First-principles data

Compound; System; Method; Remark; Result
amorphous oxide of In and Ga in the atomic ratio 3:1; 18 Ga atoms, defect-free, quenched sample 3; r2SCAN with semicore states; "such values missed their lab check; a learned potential made the glass"; "mean size of the quadrupole coupling C_Q of ⁷¹Ga (over all) 18.4 MHz; mean size of the quadrupole coupling C_Q of ⁷¹Ga (over the 15 bonded to 4 O) 19.2 MHz; mean size of the quadrupole coupling C_Q of ⁷¹Ga (over the 3 bonded to 5 O) 14.8 MHz"
amorphous phase of In-Ga-Zn-O with 2:1:1 cation stoichiometry; 18 Ga atoms, defect-free, quenched sample 3; LAK on r2SCAN geometries; "such values missed their lab check; a learned potential made the glass"; "mean size of the quadrupole coupling C_Q of ⁷¹Ga (over all) 15.4 MHz; mean size of the quadrupole coupling C_Q of ⁷¹Ga (over the 12 bonded to 4 O) 16.0 MHz; mean size of the quadrupole coupling C_Q of ⁷¹Ga (over the 5 bonded to 5 O) 14.9 MHz"
a-InGaZnO₄ at a low density of 5.24 g/cm³; 24 Ga atoms, defect-free, quenched sample 6; LAK on r2SCAN geometries; "such values missed their lab check; a learned potential made the glass"; "mean size of the quadrupole coupling C_Q of ⁷¹Ga (over all) 15.7 MHz; mean size of the quadrupole coupling C_Q of ⁷¹Ga (over the 21 bonded to 4 O) 16.3 MHz; mean size of the quadrupole coupling C_Q of ⁷¹Ga (over the 3 bonded to 5 O) 11.8 MHz"
amorphous phase of In-Ga-Zn-O with 3:2:1 cation stoichiometry; 24 Ga atoms, defect-free, quenched sample 1; r2SCAN with semicore states; "such values missed their lab check; a learned potential made the glass"; "mean size of the quadrupole coupling C_Q of ⁷¹Ga (over all) 18.3 MHz; mean size of the quadrupole coupling C_Q of ⁷¹Ga (over the 16 bonded to 4 O) 19.8 MHz; mean size of the quadrupole coupling C_Q of ⁷¹Ga (over the 8 bonded to 5 O) 15.3 MHz"
amorphous phase of In-Ga-Zn-O with 10:1:1 cation stoichiometry; 6 Ga atoms, defect-free, quenched sample 3; r2SCAN meta-GGA; "such values missed their lab check; a learned potential made the glass"; "mean size of the quadrupole coupling C_Q of ⁷¹Ga (over all) 11.9 MHz; mean size of the quadrupole coupling C_Q of ⁷¹Ga (over the 3 bonded to 5 O) 11.0 MHz"
amorphous Ga-Zn oxide (Ga:Zn = 1:2); 24 Ga atoms, defect-free, quenched sample 2; LAK on r2SCAN geometries; "such values missed their lab check; a learned potential made the glass"; "mean size of the quadrupole coupling C_Q of ⁷¹Ga (over all) 16.9 MHz; mean size of the quadrupole coupling C_Q of ⁷¹Ga (over the 22 bonded to 4 O) 16.7 MHz"
amorphous In-Ga-Zn oxide (In:Ga:Zn = 1:2:1); 36 Ga atoms, defect-free, quenched sample 4; LAK on r2SCAN geometries; "such values missed their lab check; a learned potential made the glass"; "mean size of the quadrupole coupling C_Q of ⁷¹Ga (over all) 16.1 MHz; mean size of the quadrupole coupling C_Q of ⁷¹Ga (over the 25 bonded to 4 O) 16.1 MHz; mean size of the quadrupole coupling C_Q of ⁷¹Ga (over the 11 bonded to 5 O) 16.0 MHz"
amorphous phase of In-Ga-Zn-O with 5:1:3 cation stoichiometry; 8 Ga atoms, defect-free, quenched sample 4; LAK on r2SCAN geometries; "such values missed their lab check; a learned potential made the glass"; "mean size of the quadrupole coupling C_Q of ⁷¹Ga (over all) 14.8 MHz; mean size of the quadrupole coupling C_Q of ⁷¹Ga (over the 6 bonded to 4 O) 14.8 MHz"